First-principles data

| compound | space group | system | experimental value | theory | remark | specific surface energy [J m⁻²] |
|---|---|---|---|---|---|---|
| monoclinic Cs4Sb2O5 | #8 | (20-1) surface plane | - | r2SCAN+rVV10 | - | 0.31 |
| orthorhombic PdMg4Y | #51 | (211) surface plane | - | r2SCAN | - | 0.95 |
| orthorhombic Ni3Zr2P3 | #62 | (103) surface plane, spin polarization neglected | - | r2SCAN | perhaps lowered by a distortion | 1.65 |
| As2S5 | Fdd2 | (111) surface | - | r2SCAN+rVV10 | may be polar | 0.27 |
| AcRh2Sn2 | P4/nmm | (103) surface | - | r2SCAN | - | 1.11 |
| tetragonal Co4Fe | #87 | (310) surface plane | - | r2SCAN | - | 2.51 |
| AlGe3C3N | Pm | (011) surface | - | r2SCAN | may be polar | 2.28 |
| Sr2YTaO6 | P21/c | (11-3) surface | - | r2SCAN | - | 1.28 |
| trigonal InNaP2Se6 | #163 | (0001) surface plane | - | r2SCAN | - | 0.03 |
| ThFe4Co | P-6m2 | (21-31) surface | - | r2SCAN | - | 2.06 |
| triclinic SnAgF6 | #2 | (010) surface plane | - | r2SCAN | - | 0.19 |
| monoclinic PdCuF4 | #12 | (110) surface plane | - | r2SCAN | - | 0.64 |
| orthorhombic Mo5Ta7 | #65 | (201) surface plane | - | r2SCAN | - | 2.82 |
| monoclinic Nb2YO6 | #12 | (31-1) surface plane | - | r2SCAN+rVV10 | - | 1.11 |
| tetragonal Sr8P5I | #82 | (110) surface plane | - | r2SCAN+rVV10 | - | 0.73 |
| Zr2Cu | I4/mmm | (116) surface | - | r2SCAN | - | 1.93 |
| trigonal SnH6S2Cl6 | #150 | (10-11) surface plane | - | r2SCAN+rVV10 | perhaps lowered by a distortion | 0.16 |
| B3 magnesia | - | (110) surface plane | MgO (Fm-3m): mean surface energy 1.04 J/m² (total surface energy, extrapolated to 0 K, heat of solution) | r2SCAN | - | 1.52 |
| Sr2CdWO6 | P21/c | (100) surface | - | r2SCAN | perhaps lowered by a distortion | 1.13 |
| orthorhombic dipotassium tritelluride (K2Te3) | #36 | (001) surface plane | - | r2SCAN+rVV10 | - | 0.28 |
| Mg2Ni3Zn | P63/mmc | (11-22) surface, no spin | - | r2SCAN | - | 1.61 |
| orthorhombic Mo3Ti3B4 | #38 | (011) surface plane | - | r2SCAN | - | 3.58 |
| tetragonal SnSc3O | #127 | (100) surface plane | - | r2SCAN | - | 1.29 |
| orthorhombic ScAsTe | #62 | (103) surface plane | - | r2SCAN+D4 | - | 0.77 |